| crystal | space group | theory | bandwidth of hyperbolic dispersion [eV] | chroma C* | CIELAB L* | a* | b* component in CIE L*a*b* color space | lowest principal plasma energy [eV] |
|---|---|---|---|---|---|---|---|---|
| La2Zn17 | R-3m | DFT (r2SCAN) | 0.00 | 2 | 86 | -2 | -1 | 4.01 |
| VO2(B) | C2/m | DFT (r2SCAN) | 0.08 | 13 | 46 | 12 | -5 | 0.66 |
| NbTeS4 | P21/c | DFT (r2SCAN) | 1.82 | 35 | 62 | 19 | 29 | 0.27 |
| Ni2Ir | Cmcm | DFT (r2SCAN) | 0.00 | 1 | 86 | 0.00 | 1 | 3.38 |
| TaSe2 | R-3m | DFT (r2SCAN) | 0.67 | 26 | 64 | 12 | 23 | 2.14 |
| TiCd2Sb | P4/nmm | DFT (r2SCAN) | 0.00 | 6 | 76 | 2 | -5 | 1.60 |
| ScAg3In2 | P63/mmc | DFT (r2SCAN) | 0.00 | 2 | 81 | 0.00 | 2 | 4.50 |
| MgZrNi4 | F-43m | DFT (r2SCAN) | 0.00 | 6 | 78 | 6 | 1 | 2.81 |
| TaV5C4 | C2/m | DFT (r2SCAN) | 0.00 | 4 | 78 | -2 | 3 | 2.22 |
| LiMg6Ga3 | P63mc | DFT (r2SCAN) | 0.00 | 0.0 | 90 | 0.00 | 0.0 | 3.87 |
| Sc4SbSeBr4 | P2/m | DFT (r2SCAN) | 0.78 | 37 | 45 | 37 | -3 | 0.35 |
| Mg5In | Cmcm | DFT (r2SCAN) | 0.00 | 0.0 | 96 | 0.00 | 0.0 | 6.11 |
| Hf11C8Cl6 | P3m1 | DFT (r2SCAN) | 0.00 | 14 | 52 | 9 | -11 | 0.07 |
| TaC | P63/mmc | r²SCAN+rVV10 | 0.00 | 19 | 78 | 2 | 19 | 4.04 |
| TbSb | Fm-3m | r²SCAN+rVV10 | 0.00 | 1 | 68 | 0.00 | 0.0 | 2.44 |
| HoAl3 | R-3m | DFT (r2SCAN) | 0.00 | 1 | 82 | 1 | 0.0 | 3.91 |
| Ga7N6 | P3m1 | DFT (r2SCAN) | 0.58 | 2 | 52 | -2 | 1 | 0.69 |
| KTl15Bi4 | P4/mmm | r²SCAN+rVV10 | 0.00 | 6 | 87 | 0.00 | 6 | 3.04 |
| 1T-Nb2CS2 | P-3m1 | DFT (r2SCAN) | 0.78 | 6 | 66 | -2 | -5 | 1.18 |
| PaMn2 | Fd-3m | DFT (r2SCAN) | 0.00 | 3 | 84 | 1 | 3 | 3.07 |
| Li7MgTe2 | R3m | r²SCAN+rVV10 | 0.72 | 13 | 58 | 7 | 11 | 1.87 |
| FeCo6Ga5 | Cmmm | DFT (r2SCAN) | 0.00 | 3 | 79 | -1 | 3 | 1.28 |
| Ge5AsTe4 | I4/mmm | r²SCAN+rVV10 | 0.09 | 2 | 91 | 2 | -1 | 2.33 |
| Li6Cu16Si7 | Fm-3m | DFT (r2SCAN) | 0.00 | 8 | 73 | 8 | -2 | 3.98 |